formula  symmetry  system  theory  remark  result
monoclinic intermetallic TiW  P21/m, monoclinic  (001)-oriented surface, 20.5 Å thick film  r²SCAN  -  DOS near E_F (about ±0.2 eV) 1.199 states/eV per atom
CoFe  R-3m  (10-10) surface, 3.6 Å film  PBEsol  doubtful  DOS near E_F (about ±0.2 eV) 1.206 states/eV per atom; spin polarisation in the vicinity of the Fermi level -65.75 %
FeNi4  C2/m  (100) surface, 7.2 Å film  optB88-vdW  -  DOS near E_F (about ±0.2 eV) 1.440 states/eV per atom; spin polarisation in the vicinity of the Fermi level -77.07 %; highest spin moment of any atom 2.831 μB
Ni  -  (0001) film, t ≈ 8 Å, outermost Ni atoms replaced with Fe  LDA  -  DOS near E_F (about ±0.2 eV) 1.146 states/eV per atom; spin polarisation in the vicinity of the Fermi level -41.68 %; highest spin moment of any atom 2.121 μB
tetrataenite (NiFe)  -  (110)-oriented surface, 3.5 Å thick film  LDA  -  DOS near E_F (about ±0.2 eV) 0.962 states/eV per atom; spin polarisation in the vicinity of the Fermi level -58.57 %; highest spin moment of any atom 2.799 μB
hexagonal diamond Sn  P63/mmc  -  PBEsol  doubtful  DOS near E_F (about ±0.2 eV) 0.052 states/eV per atom
rhombohedral NbSiC2  R3m, rhombohedral  (11-20)-oriented surface, 8.0 Å thick film  PBEsol  -  DOS near E_F (about ±0.2 eV) 0.288 states/eV per atom
WC-type MoN  P-6m2  (11-20) surface, 8.6 Å film  PBEsol  -  DOS near E_F (about ±0.2 eV) 0.632 states/eV per atom
orthorhombic intermetallic Hf2Ti7  Amm2, orthorhombic  (010)-oriented surface, 6.8 Å thick film  LDA  -  DOS near E_F (about ±0.2 eV) 1.955 states/eV per atom
orthorhombic ruthenium silicide (Ru2Si)  Pnma, orthorhombic  (001)-oriented surface, 14.8 Å thick film  PBEsol  -  DOS near E_F (about ±0.2 eV) 0.841 states/eV per atom
B20 NiSi  P213  (001) surface, 8.9 Å film  vdW-DF2  -  DOS near E_F (about ±0.2 eV) 0.316 states/eV per atom
Ba2P  R-3m  (10-11) surface, 7.8 Å film  PBEsol  -  DOS near E_F (about ±0.2 eV) 0.610 states/eV per atom
monoclinic Mn2SiGe  P21, monoclinic  -  PBE  -  DOS near E_F (about ±0.2 eV) 0.688 states/eV per atom; spin polarisation in the vicinity of the Fermi level -42.96 %; highest spin moment of any atom 1.123 μB
orthorhombic tantalum vanadium oxide (TaVO4)  Cmmm, orthorhombic  (100)-oriented surface, 6.6 Å thick film  vdW-DF  -  DOS near E_F (about ±0.2 eV) 0.278 states/eV per atom; spin polarisation in the vicinity of the Fermi level 43.88 %; highest spin moment of any atom 1.506 μB
rhombohedral NbSSe  R3m, rhombohedral  sheet, 4-layer slab  LDA  -  DOS near E_F (about ±0.2 eV) 0.893 states/eV per atom
marcasite FeTe2  Pnnm  (001) surface, 9.7 Å film  LDA  doubtful  DOS near E_F (about ±0.2 eV) 1.003 states/eV per atom
trigonal intermetallic NiCuAl3  P3m1, trigonal  -  PBE  -  DOS near E_F (about ±0.2 eV) 0.203 states/eV per atom; G_Hill 80.73 GPa; Young's modulus (Voigt–Reuss–Hill average) 197.5 GPa; C11 219.0 GPa; C12 74.41 GPa; C13 53.43 GPa
tetragonal MoGeSi  I4mm, tetragonal  -  LDA  -  DOS near E_F (about ±0.2 eV) 0.147 states/eV per atom
trigonal molybdenum niobium arsenide (MoNbAs2)  P-3m1, trigonal  (10-10)-oriented surface, 14.4 Å thick film  PBEsol  -  DOS near E_F (about ±0.2 eV) 0.530 states/eV per atom
monoclinic niobium tungsten selenide (NbWSe4)  Cm, monoclinic  -  rev-vdW-DF2  -  DOS near E_F (about ±0.2 eV) 0.526 states/eV per atom
CuNi  P4/mmm  (110) surface, 3.5 Å film  PBE  -  DOS near E_F (about ±0.2 eV) 1.210 states/eV per atom; spin polarisation in the vicinity of the Fermi level -71.54 %; highest spin moment of any atom 0.751 μB
cubic intermetallic LiMg2Ga  Fm-3m, cubic  (110)-oriented surface, 6.9 Å thick film  LDA  doubtful  DOS near E_F (about ±0.2 eV) 0.329 states/eV per atom
β-brass (CuZn)  -  (110)-oriented surface, 6.3 Å thick film  PBEsol+D3(BJ)  -  DOS near E_F (about ±0.2 eV) 0.362 states/eV per atom
tetragonal copper tin oxide (CuSnO2)  P4mm, tetragonal  sheet, 1 layer thick  PBE+D3  doubtful: the k-mesh, or the interpolation on it, may be too coarse  DOS near E_F (about ±0.2 eV) 0.248 states/eV per atom